ωB97X-D3(BJ) run on post-reactive complex for NbI5 + AlH3 → NbHI4 + AlH2I (ligand exchange, gas phase), spin-zero state finished: d(Nb–I) for the bond broken by the reaction = 4.59 Å, bond order (Mayer) of the Nb–I bond broken on going from reactants to products = 0.00, d(Al–H) for the bond broken by the reaction = 2.52 Å, bond order (Mayer) of the Al–H bond broken on going from reactants to products = 0.03, r_Nb–H (bond formed during the reaction) = 1.71 Å, Mayer bond order (MBO) of the Nb–H bond created during the reaction = 0.88
ωB97X-D3(BJ) run on the gas-phase abstraction NbI5 + CH3 → NbI4 + CH3I finished: Nb–I interatomic distance for the bond that reacts in the first reactant = 2.60 Å, first-reactant Mayer bond order for the Nb–I bond that undergoes reaction = 1.27, Nb partial charge in the first reactant (Hirshfeld scheme) = 0.46 e